Simulation summary

Compound; Space group; Case; Method; Remark; Mean electron effective mass [m_e]
HfZrSiGeO8; I-4m2; -; r2SCAN; -; 2.21
CaAgGaTe3; Cm; -; LDA; doubtful: the gap is so narrow that the bands may be inverted; 0.11
RhGaBr6; C2; -; r2SCAN+D3(BJ); doubtful; 1.51
LiSiNO; R3m; -; r2SCAN; -; 0.47
Ga2SSe2; Imm2; -; r2SCAN; -; 0.20
Mg2SnSiAs4; I-4; -; LDA; -; 0.10
RbNaBr2; R-3m; -; r2SCAN; -; 0.36
Cd2MgZn3S2Se4; P1; -; r2SCAN; -; 0.15
Be2F3I; Cm; -; rVV10; -; 0.46
RbNaTe; P4/nmm; -; PBEsol+D3(BJ)+SOC; -; 0.21
Pb3Ta2O8; R-3m; -; r2SCAN; -; 1.50
Li2Mg2AsP; P-4m2; 1/1 superlattice; r2SCAN; -; 0.30